Calculated properties

Crystal	Symmetry	System	Theory	Result	expt.
Ti$_{3}$Mo$_{3}$Si$_{4}$	Amm2	-	GGA-PBE	density of states N(E) averaged over approximately E$_{F}$ ± 0.2 eV 0.752 states/eV per atom	-
PdFeCo$_{3}$Ni$_{3}$	P4mm	-	GGA-PBE	density of states N(E) averaged over approximately E$_{F}$ ± 0.2 eV 1.032 states/eV per atom; spin polarisation in the vicinity of the Fermi level -68.13 %; maximum site-projected spin moment 2.714 Bohr magnetons	-
CoCuAl5	Cm	-	GGA-PBEsol	density of states N(E) averaged over approximately E$_{F}$ ± 0.2 eV 0.442 states/eV per atom	-
SrCu$_{2}$Ga	R-3m	+1% uniaxial strain along [0001]	r²SCAN+rVV10	density of states N(E) averaged over approximately E$_{F}$ ± 0.2 eV 0.447 states/eV per atom; average electron speed at the Fermi level 6.625 10⁵ m/s	-
TaVSe5	I4mm	-	PBE+U	density of states N(E) averaged over approximately E$_{F}$ ± 0.2 eV 0.552 states/eV per atom; spin polarisation in the vicinity of the Fermi level 46.39 %; maximum site-projected spin moment 1.852 Bohr magnetons	-
AlB2-type molybdenum diboride	-	+1.5% shear strain between [0001] and [11-20]	r²SCAN	density of states N(E) averaged over approximately E$_{F}$ ± 0.2 eV 0.477 states/eV per atom; average electron speed at the Fermi level 6.649 10⁵ m/s; energy difference ΔE with respect to the unstrained lattice 0.934 meV/atom; shear component of the stress tensor 2.308 GPa	-
V$_{2}$CSi	R-3m	-	r²SCAN	density of states N(E) averaged over approximately E$_{F}$ ± 0.2 eV 0.946 states/eV per atom; average electron speed at the Fermi level 2.853 10⁵ m/s	-
ScNb$_{3}$	P2/m	-3% uniaxial strain along [100], other dimensions held	r²SCAN	density of states N(E) averaged over approximately E$_{F}$ ± 0.2 eV 1.191 states/eV per atom	-
VNbO$_{4}$	Cmmm	+0.8% biaxial strain in the (001) plane	GGA-PBEsol	density of states N(E) averaged over approximately E$_{F}$ ± 0.2 eV 0.537 states/eV per atom; spin polarisation in the vicinity of the Fermi level 80.97 %; maximum site-projected spin moment 1.463 Bohr magnetons; energy difference ΔE with respect to the unstrained lattice 1.394 meV/atom; mean biaxial stress (tension positive) 2.982 GPa	-
Fe$_{2}$YSi$_{2}$	I4/mmm	-	rev-vdW-DF2	density of states N(E) averaged over approximately E$_{F}$ ± 0.2 eV 0.896 states/eV per atom	-
β-cobalt monoaluminide	-	-	r²SCAN	density of states N(E) averaged over approximately E$_{F}$ ± 0.2 eV 0.346 states/eV per atom; average electron speed at the Fermi level 2.981 10⁵ m/s; Hill shear modulus 134.4 GPa; E$_{VRH}$ 329.5 GPa; elastic tensor component C$_{11}$ 333.9 GPa; elastic tensor component C$_{12}$ 132.9 GPa	Young's modulus 300 GPa (B2, 250 K)
Ti$_{2}$HfMoC$_{4}$	P2/m	+1.2% uniaxial strain along [001]	GGA-PBE	density of states N(E) averaged over approximately E$_{F}$ ± 0.2 eV 0.391 states/eV per atom; energy difference ΔE with respect to the unstrained lattice 2.246 meV/atom; longitudinal stress in uniaxial tension (+) or compression (−) 5.454 GPa	-